Computed values

CuPt-ordered Ga2AsSb in R3m / PET-OMat-S (machine-learned potential) / lowest Γ-point phonon frequency excluding acoustic modes (imaginary reported as negative) 49.19 1/cm
ordered Mg0.5Zn0.5O in #26, +1.6% uniaxial strain along [100] / PET-MAD-S 1.6 (machine-learned potential) / lowest Γ-point phonon frequency excluding acoustic modes (imaginary reported as negative) 101.9 1/cm